DFT results

HSE gives Cd on Ga's site in β-Ga2O3 in C2/m (charge 0, spin 1/2, on the Ga site with 6 O at a mean 2.00 Å, about C1 symmetry, nucleus: O with 2 Ga at 1.80 to 1.81 Å and 1 Cd at 2.11 Å, 3.19 Å from the atom with the most spin) a principal component of A(¹⁷O) with the smallest absolute value of -2.34 MHz, a ¹⁷O HFC principal value Aii (second largest in magnitude) of -2.53 MHz, a principal component of A(¹⁷O) with the largest absolute value of -27.1 MHz and a core-polarisation term of the isotropic ¹⁷O HFCC of 6.65 MHz.

HSE gives a germanium–copper defect pair (Ge_Si–Cu_i) in quartz (O2Si) in P3221 (charge 0, spin 1/2, about C1 symmetry, nucleus: O with 1 Si at 1.61 Å, 1 Cu at 1.93 Å and 1 Ge at 2.09 Å, 1.93 Å from the atom with the most spin) (remark: this charge is never the stable one) a principal component of A(¹⁷O) with the smallest absolute value of -147 MHz, a ¹⁷O HFC principal value Aii (second largest in magnitude) of -148 MHz, a principal component of A(¹⁷O) with the largest absolute value of -241 MHz and a core-polarisation term of the isotropic ¹⁷O HFCC of 24.5 MHz.

HSE gives an aluminum–hydrogen defect pair (Al_Zr–H_i) in HfO4Zr in Pc (polar orthorhombic phase, Hf and Zr in alternate (001) planes, charge +1, spin 1/2, about C1 symmetry, nucleus: O with 1 H at 0.98 Å, 1 Al at 1.93 Å, 1 Hf at 2.37 Å and 1 Zr at 2.61 Å, 2.76 Å from the atom with the most spin) (remark: a lower, rearranged state exists) a principal component of A(¹⁷O) with the smallest absolute value of -2.17 MHz, a ¹⁷O HFC principal value Aii (second largest in magnitude) of -2.23 MHz, a principal component of A(¹⁷O) with the largest absolute value of -12.9 MHz and a core-polarisation term of the isotropic ¹⁷O HFCC of 2.70 MHz.

HSE gives a carbon–vacancy defect pair (C_Al–V_Al) in corundum (Al2O3) (charge +2, spin 2, about C1 symmetry, nucleus: O with 3 Al at 1.87 to 1.94 Å, 9.35 Å from the atom with the most spin, mean of 2 alike) (remark: the ground state is unsure) a principal component of A(¹⁷O) with the smallest absolute value of 18.0 MHz, a ¹⁷O HFC principal value Aii (second largest in magnitude) of 18.2 MHz, a principal component of A(¹⁷O) with the largest absolute value of -72.4 MHz and a core-polarisation term of the isotropic ¹⁷O HFCC of 25.3 MHz.